Computed values

With LAK, we obtain for Cu (copper) (crystal structure from r2SCAN) a ρ₀λ figure of merit in the constant-mean-free-path approximation of 6.58 ×10⁻¹⁶ Ω m².

With r²SCAN+SOC, we obtain for the zirconium aluminum carbide Zr5Al3C (P63/mcm, No. 193) (crystal structure from r2SCAN) a product of bulk resistivity and electron mean free path for current along a, with constant mean free path of 42.8 ×10⁻¹⁶ Ω m², a ρ₀λ product along c (constant mean free path approximation) of 7.51 ×10⁻¹⁶ Ω m² and a ρλ (constant λ, from direction-averaged σ) of 16.7 ×10⁻¹⁶ Ω m².

Calculations on K (potassium) (Cmcm, No. 63) (crystal structure from r²SCAN, cell edges a, b, c in order of increasing length) with HSE (remark: in the main functional it relaxed into a higher symmetry) yield a product of bulk resistivity and electron mean free path for current along a, with constant mean free path of 23.0 ×10⁻¹⁶ Ω m², a ρλ along the b axis at constant λ of 23.0 ×10⁻¹⁶ Ω m², a ρ₀λ product along c (constant mean free path approximation) of 23.0 ×10⁻¹⁶ Ω m² and a ρλ (constant λ, from direction-averaged σ) of 23.0 ×10⁻¹⁶ Ω m².

Calculations on V2H (divanadium hydride) (I41/amd, No. 141) (crystal structure from r2SCAN) with HSE yield a product of bulk resistivity and electron mean free path for current along a, with constant mean free path of 7.83 ×10⁻¹⁶ Ω m², a ρ₀λ product along c (constant mean free path approximation) of 8.14 ×10⁻¹⁶ Ω m² and a ρλ (constant λ, from direction-averaged σ) of 7.93 ×10⁻¹⁶ Ω m².

Calculations on CaNi2Si2 (I4/mmm) (r2SCAN structure) with LAK yield a product of bulk resistivity and electron mean free path for current along a, with constant mean free path of 8.74 ×10⁻¹⁶ Ω m², a ρ₀λ product along c (constant mean free path approximation) of 11.5 ×10⁻¹⁶ Ω m² and a ρλ (constant λ, from direction-averaged σ) of 9.49 ×10⁻¹⁶ Ω m².

Calculations on A15 Nb3Ga (Pm-3n, No. 223) (crystal structure from r2SCAN) with r²SCAN+SOC (remark: the lattice has imaginary phonons at 295 K in one or more functionals) yield a ρ₀λ figure of merit in the constant-mean-free-path approximation of 7.73 ×10⁻¹⁶ Ω m².

Calculations on Chevrel phase LuMo6S8 (crystal structure from r2SCAN) with r²SCAN yield a product of bulk resistivity and electron mean free path for current along a, with constant mean free path of 107 ×10⁻¹⁶ Ω m², a ρ₀λ product along c (constant mean free path approximation) of 22.4 ×10⁻¹⁶ Ω m² and a ρλ (constant λ, from direction-averaged σ) of 47.3 ×10⁻¹⁶ Ω m².

With HSE, we obtain for the barium nickel boride BaNi12B6 (R-3m, No. 166) (crystal structure from r2SCAN) a product of bulk resistivity and electron mean free path for current along a, with constant mean free path of 15.9 ×10⁻¹⁶ Ω m², a ρ₀λ product along c (constant mean free path approximation) of 21.7 ×10⁻¹⁶ Ω m² and a ρλ (constant λ, from direction-averaged σ) of 17.4 ×10⁻¹⁶ Ω m².

Calculations on A15 Mo3Si (Pm-3n) with TASK (remark: not checked against measurements) yield a ρ₀λ figure of merit in the constant-mean-free-path approximation of 9.59 ×10⁻¹⁶ Ω m².

With HSE, we obtain for fluorite-type CoSi2 (Fm-3m) (r2SCAN structure) a ρ₀λ figure of merit in the constant-mean-free-path approximation of 9.28 ×10⁻¹⁶ Ω m².

Calculations on the vanadium sulfide V3S (I-42m, No. 121) (crystal structure from r2SCAN) with r²SCAN yield a product of bulk resistivity and electron mean free path for current along a, with constant mean free path of 26.0 ×10⁻¹⁶ Ω m², a ρ₀λ product along c (constant mean free path approximation) of 15.5 ×10⁻¹⁶ Ω m² and a ρλ (constant λ, from direction-averaged σ) of 21.2 ×10⁻¹⁶ Ω m².

Calculations on the sodium barium oxide NaBa2O (Cmme, No. 67) (geometry optimized at the r²SCAN level, axis convention a < c < b) with r²SCAN+SOC (remark: without dispersion, so weakly bound layers or chains may lie too far apart) yield a product of bulk resistivity and electron mean free path for current along a, with constant mean free path of 40.1 ×10⁻¹⁶ Ω m², a ρλ along the b axis at constant λ of 32.8 ×10⁻¹⁶ Ω m², a ρ₀λ product along c (constant mean free path approximation) of 48.6 ×10⁻¹⁶ Ω m² and a ρλ (constant λ, from direction-averaged σ) of 39.4 ×10⁻¹⁶ Ω m².